{"formula": "hexagonal boron nitride", "case": "biaxially strained by +0.75% in the (0001) plane", "xc": "rev-vdW-DF2", "out-of-plane strain ε_⊥ for the (0001) orientation [%]": 0.128}
{"formula": "EuBi3", "sg": "P4/mmm", "case": "+1.5% biaxial strain in the (001) plane, other dimensions held", "xc": "WC", "magnetic moment per atom [Bohr magnetons per atom]": 0.00}
{"formula": "Li2La2Ti3O10", "sg": "I4/mmm", "case": "biaxially strained by -1% in the (110) plane", "xc": "DFT-PBEsol", "out-of-plane strain ε_⊥ for the (110) orientation [%]": 0.643}
{"formula": "BST 50/50 (BaSrTi2O6)", "sg": "I4mm", "case": "biaxially strained by -1.2% in the (001) plane", "xc": "DFT-r2SCAN", "out-of-plane strain ε_⊥ for the (001) orientation [%]": 1.510}
{"formula": "Pb2TiSnO6", "sg": "Pmm2", "xc": "PBE0", "calculated VBM–CBM gap [eV]": 4.13}
{"formula": "Ba3SrTaNbS9", "sg": "P3m1", "xc": "DFT-PBEsol", "volume per atom [Å3/atom]": 26.6}
{"formula": "Cd4Zn2S3Se3", "sg": "P3m1", "xc": "DFT-PBEsol", "lattice parameter a [Å]": 4.083, "lattice parameter c [Å]": 20.26, "ρ [g cm⁻³]": 5.185, "nearest-neighbor distance averaged over all atoms [Å]": 2.477}
{"formula": "CuAu-type NiPt", "xc": "DFT-r2SCAN", "remark": "doubtful: it includes the strain energy of another functional's geometry", "energy per atom referenced to the CuPt-type structure [meV atom⁻¹]": -24.70}